| crystal | symmetry | system | functional | result |
|---|---|---|---|---|
| Nb3Al | Pm-3n | free-standing 0.46 nm diameter [110] nanowire, 7 atoms per repeat, as Al2Nb5 | r²SCAN | broken-bond fraction of the ideal bulk-truncated structure (bulk bonds ≤ 3.49 Å) 62 %; share of atoms with fewer nearest neighbours than in the bulk (ideal cut) 100 % |
| Ti | P6$_{3}$/mmc, No. 194 | isolated [10$\bar{1}$0] nanowire with a diameter of 0.59 nm, made, 8 atoms per repeat | r²SCAN | broken-bond fraction of the ideal bulk-truncated structure (bulk bonds ≤ 3.45 Å) 46 %; share of atoms with fewer nearest neighbours than in the bulk (ideal cut) 100 % |